Relaxed structures from a DFT study of Zn at the coincidence interface of Ru(0001) with Ti(0001)

They can include metastable forms and reference structures, such as a clean host or a free molecule. Learned potentials proposed many of the starting structures, and made any amorphous part.

A periodic cell (Ru95Ti52Zn), relaxed in r2SCAN with the first 29 atoms held:
148
Lattice="10.8168 0 0 -5.4084 9.3676 0 -5.4084 3.1225 21.8611" pbc="T T T"
Ti -4.581 6.018 18.827
Ti 5.49 3.174 18.908
Ti -2.504 3.744 18.884
Ti 0.239 4.628 18.886
Ti 3.228 5.356 18.884
Ti -1.746 6.794 18.908
Ti 1.175 7.486 18.897
Ti -6.671 8.085 18.908
Ti -3.651 8.953 18.884
Ti -0.779 9.666 18.897
Ti -8.731 10.269 18.897
Ti -5.787 10.888 18.886
Ti -2.787 11.906 18.886
Ru 3.575 4.398 21.034
Ru -4.574 4.484 21.018
Ru -1.848 4.523 21.034
Ru -5.912 6.779 21.018
Ru -3.257 6.791 21.018
Ru -0.455 6.775 21.002
Ru 2.245 6.794 21.012
Ru -4.653 9.132 21.034
Ru -1.913 9.085 21.012
Ru 0.827 9.14 21.046
Ru -7.3 9.213 21.002
Ru -0.58 11.433 21.002
Ru -8.667 11.541 21.012
Ru 0.93 4.431 21.095
Ru -3.303 11.407 21.095
Ru -5.962 11.584 21.095
Ru -0.523 2.113 1.322
Ru 2.182 2.115 1.322
Ru 4.906 2.117 1.34
Ru 7.613 2.122 1.348
Ru 3.545 4.44 1.319
Ru -1.867 4.476 1.319
Ru 0.827 4.457 1.322
Ru 6.255 4.457 1.31
Ru -3.239 6.814 1.311
Ru -0.536 6.815 1.34
Ru 2.176 6.774 1.348
Ru 4.877 6.782 1.311
Ru -4.602 9.138 1.32
Ru 3.524 9.121 1.341
Ru -1.894 9.157 1.347
Ru 0.828 9.141 1.363
Ru 0.828 1.332 3.439
Ru 3.531 1.342 3.439
Ru 8.951 1.332 3.441
Ru -0.524 3.677 3.439
Ru 2.183 3.675 3.439
Ru 4.886 3.677 3.422
Ru 7.603 3.68 3.43
Ru -1.876 6.016 3.421
Ru 0.823 6.011 3.44
Ru 3.53 6.005 3.431
Ru -3.237 8.368 3.43
Ru 4.886 8.359 3.423
Ru 6.243 1.34 3.459
Ru 6.238 6.018 3.45
Ru -0.531 8.361 3.458
Ru 2.184 8.352 3.458
Ru 6.237 4.443 5.533
Ru -3.212 6.803 5.533
Ru 4.877 6.807 5.534
Ru -0.522 2.115 5.59
Ru 2.183 2.113 5.589
Ru 4.876 2.106 5.591
Ru 7.592 2.11 5.599
Ru -1.875 4.453 5.593
Ru 0.832 4.457 5.589
Ru 3.533 4.458 5.592
Ru -0.509 6.793 5.592
Ru 2.18 6.801 5.599
Ru -4.574 9.139 5.593
Ru -1.87 9.142 5.599
Ru 0.831 9.14 5.591
Ru 3.534 9.152 5.592
Zn -4.574 6.016 7.617
Ru -1.884 1.344 7.715
Ru 0.834 1.332 7.704
Ru 3.531 1.317 7.714
Ru 6.224 1.334 7.72
Ru 4.854 3.648 7.694
Ru -3.23 3.664 7.697
Ru -0.522 3.673 7.704
Ru 2.182 3.678 7.703
Ru -1.832 6.003 7.696
Ru 0.848 6.021 7.713
Ru 3.528 6.026 7.696
Ru -0.513 8.345 7.72
Ru -5.937 8.402 7.695
Ru -3.212 8.36 7.698
Ru 2.192 8.373 7.72
Ru -1.89 4.383 9.847
Ru 3.485 4.508 9.845
Ru 6.138 4.512 9.783
Ru -3.22 6.678 9.788
Ru 4.994 6.853 9.778
Ru 0.832 9.139 9.845
Ru -4.505 9.156 9.849
Ru -0.487 2.12 9.877
Ru 2.16 2.14 9.878
Ru 4.825 2.114 9.892
Ru 7.53 2.128 9.891
Ru 0.822 4.423 9.88
Ru -0.484 6.745 9.891
Ru 2.229 6.845 9.889
Ru -1.853 9.079 9.892
Ru 3.569 9.193 9.894
Ti -2.005 2.123 11.985
Ti 3.829 3.573 12.007
Ti -4.011 4.24 11.968
Ti -1.257 5.168 12.003
Ti 1.569 5.748 11.983
Ti 4.401 6.427 11.959
Ti -3.325 7.411 11.966
Ti -0.421 8.015 12.001
Ti 2.426 8.637 12
Ti -5.498 9.339 12.006
Ti -2.49 10.204 11.985
Ti 0.469 10.791 12.002
Ti 0.828 2.904 12.072
Ti 2.511 2.443 14.329
Ti 5.411 3.147 14.282
Ti -2.466 3.828 14.296
Ti 0.382 4.592 14.329
Ti 3.279 5.291 14.293
Ti -4.584 6.024 14.25
Ti -1.682 6.748 14.279
Ti 1.235 7.458 14.289
Ti -6.662 8.171 14.278
Ti -3.738 8.951 14.297
Ti -0.842 9.635 14.29
Ti 2.085 10.346 14.289
Ti -5.823 11.038 14.33
Ti 0.827 2.899 16.631
Ti 3.788 3.634 16.584
Ti -4.137 4.339 16.553
Ti -1.29 5.095 16.583
Ti 1.652 5.77 16.602
Ti -6.258 6.477 16.553
Ti -3.346 7.246 16.553
Ti -0.433 7.944 16.609
Ti 2.495 8.652 16.608
Ti -5.426 9.334 16.584
Ti -2.507 10.12 16.604
Ti 0.418 10.832 16.608
Ti -7.479 11.543 16.604

A slab (Ru95Ti52Zn, net moment 14.4 μB), relaxed in r2SCAN with the first 29 atoms held:
148
Lattice="10.8168 0 0 -5.4084 9.3676 0 0 0 32.56" pbc="T T F"
Ti 4.628 0.299 13.322
Ti 7.493 0.902 13.322
Ti -0.381 1.521 13.312
Ti 2.62 2.539 13.312
Ti 5.489 3.175 13.334
Ti 8.312 3.745 13.309
Ti 0.238 4.629 13.312
Ti 3.227 5.357 13.309
Ti 6.235 6.019 13.253
Ti -1.747 6.795 13.334
Ti 1.174 7.487 13.322
Ti 4.145 8.086 13.334
Ti -3.652 8.955 13.309
Ru 4.827 2.066 15.428
Ru 7.557 2.175 15.438
Ru 6.242 4.485 15.444
Ru -3.258 6.792 15.444
Ru -0.456 6.776 15.428
Ru 2.244 6.795 15.438
Ru 4.903 6.78 15.444
Ru -1.915 9.086 15.438
Ru 3.516 9.214 15.428
Ru 2.104 2.04 15.521
Ru -0.555 2.217 15.521
Ru 0.929 4.432 15.521
Ru 3.573 4.399 15.46
Ru -1.849 4.524 15.46
Ru -4.655 9.133 15.46
Ru 0.826 9.141 15.472
Ti 10.802 0.022 6.5
Ti 2.903 0.753 6.517
Ti 5.815 1.454 6.517
Ti 8.732 2.168 6.516
Ti 0.816 2.899 6.512
Ti 3.723 3.619 6.5
Ti 6.644 4.34 6.5
Ti -1.26 5.057 6.5
Ti 1.635 5.78 6.517
Ti 4.559 6.5 6.499
Ti -3.345 7.226 6.5
Ti -0.435 7.951 6.516
Ti 2.474 8.659 6.517
Ti 4.559 0.258 8.683
Ti 7.478 0.98 8.682
Ti -0.414 1.695 8.684
Ti 2.478 2.435 8.684
Ti 5.387 3.144 8.662
Ti 8.306 3.856 8.663
Ti 0.392 4.568 8.684
Ti 3.313 5.306 8.664
Ti 6.226 6.022 8.661
Ti -1.679 6.732 8.663
Ti 1.233 7.46 8.683
Ti 4.154 8.187 8.663
Ti -3.754 8.904 8.663
Ti 2.893 0.756 11.046
Ti 8.749 2.174 11.046
Ti 3.786 3.637 11.024
Ti 6.675 4.322 11.012
Ti -1.3 5.094 11.025
Ti 1.641 5.761 11.046
Ti 4.539 6.485 11.013
Ti -3.34 7.254 11.014
Ti 5.387 9.329 11.024
Ti 5.824 1.468 11.055
Ti 0.823 2.897 11.073
Ti -0.443 7.942 11.056
Ti 2.491 8.647 11.055
Ru 2.173 0.527 17.63
Ru 4.87 0.54 17.599
Ru 7.576 0.571 17.597
Ru 10.275 0.573 17.624
Ru 0.825 2.897 17.648
Ru 3.521 2.875 17.622
Ru 6.209 2.894 17.596
Ru 8.915 2.915 17.63
Ru -0.505 5.243 17.624
Ru 4.882 5.238 17.622
Ru 7.587 5.241 17.606
Ru 2.204 5.25 17.629
Ru -1.866 7.561 17.601
Ru 0.845 7.579 17.599
Ru 3.538 7.604 17.595
Ru 6.232 7.582 17.607
Ru -0.539 2.12 19.728
Ru 2.18 2.102 19.726
Ru 4.882 2.108 19.722
Ru 7.574 2.119 19.712
Ru -1.878 4.469 19.718
Ru 0.834 4.466 19.726
Ru 3.539 4.453 19.719
Ru 6.234 4.457 19.714
Ru -3.23 6.799 19.728
Ru -0.519 6.805 19.711
Ru 2.188 6.806 19.726
Ru 4.881 6.8 19.714
Ru -4.591 9.137 19.718
Ru -1.878 9.129 19.715
Ru 0.824 9.141 19.713
Ru 3.52 9.146 19.708
Ru 2.175 0.553 21.866
Ru 4.878 0.556 21.868
Ru 7.582 0.558 21.858
Ru 10.287 0.555 21.871
Ru 0.826 2.898 21.866
Ru 3.526 2.896 21.867
Ru 6.232 2.9 21.867
Ru 8.933 2.9 21.872
Ru -0.526 5.239 21.865
Ru 2.179 5.239 21.868
Ru 4.881 5.241 21.878
Ru 7.584 5.238 21.868
Ru -1.883 7.576 21.875
Ru 0.831 7.579 21.868
Ru 3.533 7.585 21.868
Ru 6.232 7.582 21.868
Ru -0.529 2.116 24.003
Ru 2.173 2.109 24.014
Ru 4.881 2.118 24.015
Ru 7.586 2.111 24.011
Ru -1.873 4.46 24.013
Ru 0.819 4.458 24.014
Ru 3.546 4.465 23.986
Ru 6.218 4.466 23.986
Ru -3.235 6.798 24.02
Ru -0.527 6.803 24.007
Ru 2.18 6.799 24.017
Ru 4.879 6.782 23.987
Ru -4.582 9.147 24.014
Ru -1.877 9.139 24.008
Ru 0.823 9.141 24.008
Ru 3.523 9.147 24.01
Ru 2.18 0.554 26.049
Ru 7.581 0.552 26.049
Ru -0.526 5.243 26.05
Ru 4.882 0.557 26.06
Ru 10.288 0.556 26.052
Ru 0.824 2.896 26.051
Ru 3.503 2.872 26.055
Ru 6.258 2.872 26.055
Ru 8.937 2.898 26.052
Ru 2.144 5.229 26.055
Ru 7.62 5.228 26.055
Ru -1.88 7.582 26.062
Ru 0.824 7.581 26.059
Ru 3.52 7.614 26.056
Ru 6.239 7.617 26.055
Zn 4.881 5.239 26.287

A slab (Ru96Ti52Zn, net moment 11.6 μB), relaxed in r2SCAN with the first 29 atoms held:
149
Lattice="10.8168 0 0 -5.4084 9.3676 0 0 0 32.56" pbc="T T F"
Ti 4.628 0.299 13.322
Ti 7.493 0.902 13.322
Ti -0.381 1.521 13.312
Ti 2.62 2.539 13.312
Ti 5.489 3.175 13.334
Ti 8.312 3.745 13.309
Ti 0.238 4.629 13.312
Ti 3.227 5.357 13.309
Ti 6.235 6.019 13.253
Ti -1.747 6.795 13.334
Ti 1.174 7.487 13.322
Ti 4.145 8.086 13.334
Ti -3.652 8.955 13.309
Ru 4.827 2.066 15.428
Ru 7.557 2.175 15.438
Ru 6.242 4.485 15.444
Ru -3.258 6.792 15.444
Ru -0.456 6.776 15.428
Ru 2.244 6.795 15.438
Ru 4.903 6.78 15.444
Ru -1.915 9.086 15.438
Ru 3.516 9.214 15.428
Ru 2.104 2.04 15.521
Ru -0.555 2.217 15.521
Ru 0.929 4.432 15.521
Ru 3.573 4.399 15.46
Ru -1.849 4.524 15.46
Ru -4.655 9.133 15.46
Ru 0.826 9.141 15.472
Zn 0.495 7.657 4.639
Ti 5.825 1.378 6.426
Ti -1.217 5.134 6.402
Ti 0.043 0.01 6.518
Ti 2.923 0.745 6.479
Ti 8.724 2.122 6.531
Ti 0.774 2.937 6.527
Ti 3.745 3.583 6.511
Ti 6.694 4.365 6.5
Ti 1.622 5.809 6.476
Ti 4.548 6.485 6.463
Ti -3.315 7.24 6.456
Ti 2.448 8.629 6.473
Ti -0.444 7.963 6.884
Ti 5.456 3.133 8.629
Ti 8.371 3.84 8.637
Ti 3.318 5.287 8.645
Ti 6.196 6.052 8.632
Ti 4.168 8.192 8.64
Ti 7.425 0.934 8.671
Ti -0.412 1.668 8.698
Ti 2.431 2.434 8.671
Ti 0.37 4.635 8.674
Ti -1.79 6.617 8.747
Ti -3.674 8.884 8.665
Ti 4.524 0.431 8.775
Ti 1.351 7.423 8.796
Ti 8.738 2.166 11.045
Ti 3.811 3.615 11.009
Ti 6.691 4.341 10.998
Ti -1.287 5.068 11.028
Ti 1.66 5.722 11.05
Ti 4.52 6.479 11.006
Ti -3.367 7.253 11.023
Ti -0.454 7.947 10.987
Ti 5.398 9.315 11.025
Ti 2.859 0.77 11.054
Ti 5.849 1.487 11.06
Ti 0.819 2.909 11.073
Ti 2.525 8.666 11.058
Ru 2.172 0.528 17.63
Ru 4.87 0.539 17.596
Ru 7.577 0.572 17.596
Ru 10.276 0.573 17.625
Ru 0.825 2.897 17.649
Ru 3.521 2.876 17.624
Ru 6.209 2.894 17.598
Ru 8.915 2.915 17.63
Ru -0.506 5.242 17.625
Ru 2.203 5.249 17.63
Ru 4.881 5.237 17.608
Ru 7.587 5.241 17.608
Ru -1.865 7.561 17.598
Ru 0.843 7.58 17.597
Ru 3.539 7.603 17.598
Ru 6.231 7.582 17.608
Ru -0.54 2.12 19.728
Ru 2.179 2.104 19.728
Ru 4.882 2.107 19.71
Ru 7.574 2.121 19.714
Ru -1.88 4.468 19.72
Ru 0.834 4.466 19.728
Ru 3.538 4.453 19.719
Ru 6.234 4.457 19.715
Ru -3.231 6.8 19.716
Ru -0.52 6.805 19.71
Ru 2.187 6.807 19.714
Ru 4.88 6.8 19.716
Ru -4.593 9.136 19.72
Ru -1.878 9.129 19.714
Ru 0.825 9.141 19.712
Ru 3.521 9.145 19.71
Ru 2.174 0.553 21.87
Ru 4.878 0.553 21.863
Ru 7.582 0.558 21.863
Ru 10.287 0.556 21.87
Ru 0.823 2.898 21.864
Ru 3.527 2.897 21.87
Ru 6.228 2.899 21.87
Ru 8.934 2.9 21.87
Ru -0.528 5.239 21.87
Ru 2.178 5.24 21.87
Ru 4.88 5.241 21.87
Ru 7.582 5.239 21.87
Ru -1.881 7.578 21.87
Ru 0.826 7.582 21.863
Ru 3.53 7.583 21.87
Ru 6.233 7.581 21.871
Ru -0.53 2.116 24.012
Ru 2.175 2.115 24.012
Ru 4.88 2.115 24.008
Ru 7.582 2.116 24.009
Ru -1.88 4.46 24.013
Ru 0.824 4.458 24.012
Ru 3.528 4.456 24.013
Ru 6.232 4.458 24.013
Ru -3.233 6.8 24.014
Ru -0.528 6.801 24.008
Ru 2.175 6.801 24.01
Ru 4.879 6.8 24.014
Ru -4.587 9.142 24.013
Ru -1.881 9.141 24.01
Ru 0.823 9.142 24.009
Ru 3.525 9.142 24.008
Ru 2.175 0.555 26.055
Ru 4.882 0.555 26.055
Ru 7.583 0.554 26.055
Ru 10.287 0.555 26.056
Ru 0.824 2.897 26.054
Ru 3.528 2.896 26.056
Ru 6.234 2.896 26.056
Ru 8.937 2.898 26.056
Ru -0.527 5.24 26.056
Ru 2.176 5.238 26.056
Ru 4.881 5.238 26.056
Ru 7.585 5.24 26.056
Ru -1.88 7.584 26.056
Ru 0.823 7.583 26.055
Ru 3.526 7.58 26.056
Ru 6.23 7.581 26.056

A slab (Ru96Ti52Zn, net moment 11.6 μB), relaxed in r2SCAN with the first 29 atoms held:
149
Lattice="10.8168 0 0 -5.4084 9.3676 0 0 0 32.56" pbc="T T F"
Ti 4.628 0.299 13.322
Ti 7.493 0.902 13.322
Ti -0.381 1.521 13.312
Ti 2.62 2.539 13.312
Ti 5.489 3.175 13.334
Ti 8.312 3.745 13.309
Ti 0.238 4.629 13.312
Ti 3.227 5.357 13.309
Ti 6.235 6.019 13.253
Ti -1.747 6.795 13.334
Ti 1.174 7.487 13.322
Ti 4.145 8.086 13.334
Ti -3.652 8.955 13.309
Ru 4.827 2.066 15.428
Ru 7.557 2.175 15.438
Ru 6.242 4.485 15.444
Ru -3.258 6.792 15.444
Ru -0.456 6.776 15.428
Ru 2.244 6.795 15.438
Ru 4.903 6.78 15.444
Ru -1.915 9.086 15.438
Ru 3.516 9.214 15.428
Ru 2.104 2.04 15.521
Ru -0.555 2.217 15.521
Ru 0.929 4.432 15.521
Ru 3.573 4.399 15.46
Ru -1.849 4.524 15.46
Ru -4.655 9.133 15.46
Ru 0.826 9.141 15.472
Zn -0.446 4.762 4.652
Ti 8.763 2.243 6.415
Ti 6.681 4.357 6.442
Ti -0.425 7.872 6.42
Ti 10.747 0.064 6.509
Ti 2.922 0.707 6.518
Ti 5.863 1.484 6.513
Ti 0.794 2.922 6.469
Ti 3.705 3.604 6.461
Ti 1.6 5.744 6.454
Ti 4.618 6.48 6.516
Ti -3.331 7.222 6.454
Ti 2.46 8.606 6.53
Ti -1.277 5.07 6.919
Ti 4.627 0.254 8.643
Ti 5.35 3.183 8.627
Ti 3.319 5.312 8.638
Ti -3.816 8.912 8.644
Ti 7.537 0.951 8.655
Ti -0.454 1.762 8.674
Ti 2.481 2.406 8.659
Ti 6.318 5.995 8.657
Ti 1.173 7.4 8.669
Ti 4.155 8.155 8.671
Ti 8.171 3.721 8.758
Ti 0.526 4.526 8.805
Ti -1.723 6.94 8.757
Ti -1.32 5.104 10.929
Ti 2.916 0.734 11.032
Ti 5.839 1.487 11.041
Ti 3.759 3.63 11.014
Ti 6.64 4.327 11.026
Ti 4.552 6.472 11.01
Ti -3.37 7.271 11.024
Ti 5.378 9.342 11.024
Ti 8.756 2.154 11.054
Ti 0.839 2.855 11.076
Ti 1.671 5.778 11.051
Ti -0.417 7.968 11.059
Ti 2.483 8.639 11.053
Ru 2.172 0.527 17.63
Ru 4.87 0.539 17.596
Ru 7.576 0.572 17.597
Ru 10.275 0.572 17.625
Ru 0.824 2.897 17.648
Ru 3.52 2.876 17.625
Ru 6.21 2.894 17.598
Ru 8.915 2.914 17.631
Ru -0.505 5.242 17.626
Ru 2.203 5.25 17.632
Ru 4.882 5.237 17.608
Ru 7.587 5.24 17.609
Ru -1.866 7.561 17.599
Ru 0.843 7.58 17.596
Ru 3.538 7.603 17.598
Ru 6.231 7.582 17.609
Ru -0.539 2.12 19.729
Ru 2.179 2.103 19.728
Ru 4.882 2.107 19.71
Ru 7.574 2.121 19.714
Ru -1.88 4.468 19.72
Ru 0.835 4.465 19.729
Ru 3.539 4.453 19.72
Ru 6.234 4.457 19.716
Ru -3.231 6.8 19.716
Ru -0.52 6.805 19.71
Ru 2.186 6.807 19.715
Ru 4.88 6.8 19.716
Ru -4.593 9.136 19.72
Ru -1.878 9.129 19.715
Ru 0.824 9.141 19.712
Ru 3.521 9.145 19.71
Ru 2.174 0.553 21.87
Ru 4.878 0.553 21.863
Ru 7.582 0.558 21.863
Ru 10.287 0.556 21.87
Ru 0.823 2.897 21.865
Ru 3.527 2.897 21.87
Ru 6.228 2.899 21.87
Ru 8.934 2.899 21.87
Ru -0.528 5.239 21.87
Ru 2.178 5.24 21.871
Ru 4.88 5.24 21.871
Ru 7.582 5.239 21.871
Ru -1.881 7.578 21.871
Ru 0.826 7.582 21.863
Ru 3.53 7.583 21.87
Ru 6.232 7.58 21.871
Ru -0.53 2.116 24.012
Ru 2.175 2.115 24.013
Ru 4.88 2.115 24.009
Ru 7.582 2.116 24.01
Ru -1.88 4.459 24.013
Ru 0.823 4.458 24.012
Ru 3.528 4.456 24.014
Ru 6.231 4.458 24.014
Ru -3.234 6.8 24.014
Ru -0.528 6.801 24.009
Ru 2.175 6.801 24.01
Ru 4.879 6.799 24.014
Ru -4.587 9.142 24.013
Ru -1.881 9.141 24.01
Ru 0.823 9.142 24.01
Ru 3.525 9.142 24.009
Ru 2.174 0.555 26.056
Ru 4.882 0.555 26.055
Ru 7.583 0.554 26.055
Ru 10.287 0.556 26.056
Ru 0.824 2.897 26.054
Ru 3.528 2.896 26.056
Ru 6.234 2.896 26.057
Ru 8.936 2.898 26.056
Ru -0.527 5.24 26.057
Ru 2.176 5.238 26.056
Ru 4.881 5.238 26.057
Ru 7.585 5.24 26.056
Ru -1.88 7.583 26.057
Ru 0.822 7.583 26.055
Ru 3.525 7.58 26.057
Ru 6.23 7.581 26.056

A slab (Ru96Ti52Zn, net moment 11.7 μB), relaxed in r2SCAN with the first 29 atoms held:
149
Lattice="10.8168 0 0 -5.4084 9.3676 0 0 0 32.56" pbc="T T F"
Ti 4.628 0.299 13.322
Ti 7.493 0.902 13.322
Ti -0.381 1.521 13.312
Ti 2.62 2.539 13.312
Ti 5.489 3.175 13.334
Ti 8.312 3.745 13.309
Ti 0.238 4.629 13.312
Ti 3.227 5.357 13.309
Ti 6.235 6.019 13.253
Ti -1.747 6.795 13.334
Ti 1.174 7.487 13.322
Ti 4.145 8.086 13.334
Ti -3.652 8.955 13.309
Ru 4.827 2.066 15.428
Ru 7.557 2.175 15.438
Ru 6.242 4.485 15.444
Ru -3.258 6.792 15.444
Ru -0.456 6.776 15.428
Ru 2.244 6.795 15.438
Ru 4.903 6.78 15.444
Ru -1.915 9.086 15.438
Ru 3.516 9.214 15.428
Ru 2.104 2.04 15.521
Ru -0.555 2.217 15.521
Ru 0.929 4.432 15.521
Ru 3.573 4.399 15.46
Ru -1.849 4.524 15.46
Ru -4.655 9.133 15.46
Ru 0.826 9.141 15.472
Zn 8.33 3.812 4.59
Ti 5.857 1.492 6.437
Ti 0.779 2.906 6.436
Ti -3.316 7.181 6.42
Ti -0.003 0.029 6.497
Ti 2.909 0.752 6.523
Ti 3.746 3.613 6.497
Ti 1.658 5.749 6.524
Ti 4.589 6.521 6.508
Ti -0.431 7.947 6.515
Ti 2.456 8.668 6.521
Ti 8.741 2.16 6.601
Ti 6.657 4.34 6.571
Ti -1.247 5.057 6.57
Ti -3.739 8.858 8.635
Ti 4.6 0.287 8.655
Ti 7.44 0.97 8.699
Ti -0.357 1.695 8.696
Ti 2.451 2.453 8.657
Ti 5.385 3.108 8.67
Ti 0.423 4.538 8.696
Ti 3.357 5.308 8.663
Ti 6.254 6.061 8.671
Ti -1.695 6.767 8.67
Ti 1.233 7.426 8.68
Ti 4.138 8.216 8.661
Ti 8.319 3.858 8.755
Ti 2.895 0.756 11.032
Ti 8.759 2.154 11.042
Ti 3.779 3.631 11.023
Ti 6.66 4.327 11.012
Ti -1.281 5.112 11.022
Ti 1.651 5.759 11.047
Ti 4.541 6.489 11.015
Ti -3.33 7.25 11.01
Ti 5.399 9.318 11.024
Ti 5.825 1.474 11.052
Ti 0.822 2.897 11.065
Ti -0.434 7.956 11.053
Ti 2.493 8.641 11.058
Ru 2.172 0.527 17.63
Ru 4.87 0.539 17.596
Ru 7.577 0.572 17.596
Ru 10.275 0.572 17.625
Ru 0.825 2.897 17.649
Ru 3.521 2.876 17.624
Ru 6.21 2.894 17.599
Ru 8.915 2.914 17.631
Ru -0.505 5.242 17.625
Ru 2.203 5.249 17.63
Ru 4.882 5.237 17.608
Ru 7.587 5.24 17.608
Ru -1.865 7.561 17.598
Ru 0.843 7.58 17.596
Ru 3.538 7.603 17.598
Ru 6.231 7.581 17.608
Ru -0.539 2.12 19.728
Ru 2.179 2.103 19.728
Ru 4.882 2.107 19.71
Ru 7.574 2.121 19.715
Ru -1.88 4.468 19.72
Ru 0.834 4.465 19.728
Ru 3.538 4.452 19.719
Ru 6.234 4.457 19.716
Ru -3.231 6.8 19.716
Ru -0.52 6.804 19.71
Ru 2.187 6.806 19.714
Ru 4.88 6.8 19.715
Ru -4.593 9.136 19.72
Ru -1.878 9.129 19.714
Ru 0.825 9.141 19.712
Ru 3.521 9.145 19.71
Ru 2.174 0.552 21.87
Ru 4.878 0.553 21.863
Ru 7.582 0.558 21.863
Ru 10.287 0.556 21.87
Ru 0.823 2.897 21.865
Ru 3.527 2.896 21.87
Ru 6.228 2.899 21.87
Ru 8.934 2.899 21.87
Ru -0.527 5.239 21.87
Ru 2.178 5.24 21.87
Ru 4.88 5.24 21.87
Ru 7.583 5.239 21.87
Ru -1.881 7.578 21.87
Ru 0.826 7.581 21.863
Ru 3.53 7.583 21.87
Ru 6.233 7.58 21.871
Ru -0.53 2.116 24.012
Ru 2.175 2.115 24.012
Ru 4.88 2.114 24.008
Ru 7.582 2.116 24.01
Ru -1.88 4.459 24.013
Ru 0.824 4.458 24.012
Ru 3.528 4.456 24.013
Ru 6.232 4.458 24.013
Ru -3.233 6.8 24.014
Ru -0.528 6.801 24.009
Ru 2.176 6.8 24.01
Ru 4.879 6.799 24.014
Ru -4.587 9.141 24.013
Ru -1.881 9.141 24.01
Ru 0.823 9.142 24.009
Ru 3.525 9.142 24.008
Ru 2.175 0.555 26.055
Ru 4.882 0.555 26.055
Ru 7.583 0.554 26.055
Ru 10.287 0.555 26.056
Ru 0.824 2.897 26.054
Ru 3.528 2.896 26.056
Ru 6.234 2.895 26.056
Ru 8.937 2.898 26.056
Ru -0.527 5.24 26.056
Ru 2.176 5.238 26.056
Ru 4.881 5.238 26.056
Ru 7.585 5.24 26.056
Ru -1.88 7.583 26.056
Ru 0.823 7.583 26.055
Ru 3.526 7.58 26.056
Ru 6.23 7.581 26.056
